Relaxed structures from a DFT study of Al on Si's site next to interstitial H in ZrSiO4 (I41/amd)

They can include metastable forms and reference structures, such as a clean host or a free molecule. Learned potentials proposed many of the starting structures, and made any amorphous part.

A periodic cell (AlHO120Si29Zr30, charge -2), relaxed in HSEsol:
181
Lattice="-9.8606 3.2869 -8.9047 3.2869 9.8606 8.9047 9.8606 -3.2869 -8.9047" pbc="T T T"
O -0.001 1.203 -15.912
O 1.22 3.287 -14.409
O 1.204 0 -13.763
Si -0.011 3.285 -13.357
Zr 3.278 -0.002 -13.34
O -3.177 2.021 -13.072
O 3.283 2.077 -12.929
O -0.02 2.071 -12.293
O -0.02 4.501 -12.296
Al -3.425 3.287 -11.9
Si 3.261 3.291 -11.864
O 2.075 -0.005 -11.463
O 4.499 -0.002 -11.456
O 2.067 6.576 -11.457
O 2.054 3.294 -10.801
O 4.486 3.296 -10.812
O -2.086 3.286 -10.731
O -4.542 3.285 -10.565
Si 3.284 -0.003 -10.39
Zr -0.096 3.284 -10.377
Si 3.275 6.568 -10.386
Zr -6.567 3.287 -10.343
O 6.598 -1.212 -10.001
O 0.007 1.199 -9.968
O -0.005 5.366 -9.972
O -3.267 1.184 -9.285
O 3.276 1.215 -9.338
O -3.271 5.389 -9.289
O 3.274 5.364 -9.312
O 3.28 7.777 -9.315
Si 6.59 0.002 -8.932
Zr -3.296 3.285 -8.905
Zr 3.262 3.284 -8.915
Si 0 6.573 -8.904
O -7.801 3.285 -8.459
O 1.206 3.299 -8.479
O 5.355 3.31 -8.524
O -5.374 3.287 -8.381
O -1.21 3.277 -8.445
O 5.364 -0.001 -7.911
O 7.8 0.002 -7.863
O 1.214 -0.001 -7.822
O -1.207 6.582 -7.831
O 1.21 6.572 -7.832
O 5.365 6.563 -7.823
Si 6.564 3.305 -7.454
Zr 3.293 -0.001 -7.417
Si -6.605 3.284 -7.375
Si 0.009 3.287 -7.401
Zr -3.286 6.57 -7.423
Zr 3.289 6.569 -7.417
O -3.28 2.067 -6.978
O 3.26 2.099 -7.035
O -3.283 4.51 -6.98
O 3.296 4.507 -7.001
O 3.289 8.644 -7.006
O 6.574 -2.081 -6.425
O 6.572 2.079 -6.427
O 6.563 4.5 -6.369
O -0.008 8.644 -6.37
O 0.026 2.078 -6.327
O -6.617 4.499 -6.311
O -0.001 4.502 -6.336
Zr 6.587 -0.001 -5.952
Zr 0.104 0.001 -5.902
Si -3.288 3.289 -5.931
Si 3.276 3.286 -5.942
Zr -6.579 6.576 -5.922
Zr -0.001 6.583 -5.928
Zr 6.583 6.561 -5.921
Si 3.288 9.854 -5.937
O 4.484 -0.003 -5.721
O 8.688 -0.002 -5.57
O 2.164 -0.001 -5.481
O -4.502 6.583 -5.516
O -2.078 6.581 -5.521
O 2.078 6.574 -5.519
O 4.497 6.574 -5.516
O 4.484 3.247 -4.873
O -4.503 3.289 -4.863
O -2.077 3.289 -4.858
O 2.065 3.324 -4.875
O 8.662 3.317 -4.878
O 2.081 9.831 -4.873
O -2.092 9.895 -4.873
Zr 6.577 3.232 -4.489
Si -3.289 6.586 -4.453
Zr 0.001 9.914 -4.485
Si 3.494 0.002 -4.378
Zr 0.007 3.29 -4.443
Si 3.288 6.568 -4.446
O 6.691 1.266 -4.169
O 0.022 1.213 -4.02
O -0.004 5.368 -4.036
O 6.566 5.357 -4.044
O -6.589 7.784 -4.039
O -0.002 7.789 -4.042
O 6.578 7.779 -4.027
H 4.844 0.012 -3.699
O -3.283 1.209 -3.394
O -3.291 5.369 -3.392
O 3.289 5.359 -3.379
O 9.874 5.362 -3.383
O -3.283 7.792 -3.382
O 3.289 7.78 -3.377
O 3.099 1.25 -3.35
Si 0.018 -0.001 -2.955
Zr -3.284 3.288 -2.976
Zr 3.278 3.25 -2.962
Zr 9.848 3.279 -2.971
Si 0 6.585 -2.973
Si 6.572 6.558 -2.972
Zr -3.297 9.9 -2.96
Zr 3.274 9.863 -2.965
O 5.36 3.238 -2.554
O -1.21 3.287 -2.554
O 7.787 3.3 -2.551
O -1.211 9.909 -2.552
O 1.202 3.318 -2.548
O -5.377 9.831 -2.549
O 1.216 9.849 -2.547
O -1.211 6.576 -1.906
O 1.209 6.575 -1.9
O 5.361 6.565 -1.901
O 7.784 6.564 -1.908
O 1.179 -0.004 -1.842
Si -0.004 3.295 -1.48
Si 6.573 3.28 -1.488
Zr -3.295 6.587 -1.501
Zr 3.287 6.567 -1.486
Zr 9.861 6.568 -1.503
Si 0.001 9.867 -1.485
O -3.262 4.503 -1.097
O 3.288 4.5 -1.059
O 9.863 4.493 -1.073
O 3.299 8.643 -1.062
O -3.279 8.657 -1.067
O 3.271 2.08 -1.035
O -3.3 11.071 -1.034
O -0.001 2.083 -0.413
O -0.002 4.505 -0.413
O 6.555 4.503 -0.427
O -0.007 8.642 -0.428
O 6.563 8.637 -0.434
Si 3.285 3.296 0.016
Zr -0.003 6.581 -0.006
Zr 6.57 6.57 -0.006
Si -3.28 9.855 0.017
Si 3.291 9.855 0.01
O 11.068 6.547 0.388
O -2.079 6.6 0.39
O 2.075 6.582 0.416
O 4.491 6.562 0.413
O 8.647 6.551 0.384
O 2.075 3.299 1.085
O 4.492 3.292 1.088
O 2.091 9.85 1.082
O -2.072 9.855 1.088
Zr 0 3.288 1.49
Si 3.285 6.577 1.487
Si 9.855 6.554 1.453
Zr 0.028 9.867 1.49
O 0.004 5.372 1.892
O 6.583 5.353 1.897
O 0.012 7.786 1.888
O 6.547 7.758 1.869
O 3.274 5.365 2.554
O 3.304 7.784 2.561
O -3.328 11.931 2.595
Si 0.009 6.581 2.963
Si 6.561 6.571 2.962
O -1.191 9.851 3.386
O 1.248 9.853 3.39
O 5.348 6.535 4.026
O 1.218 6.574 4.034
Si 0.03 9.855 4.444
Zr 3.29 6.574 4.457
O 3.31 8.647 4.881
O 6.394 8.611 5.553
O 2.068 9.859 6.991
Zr 3.283 9.859 8.901
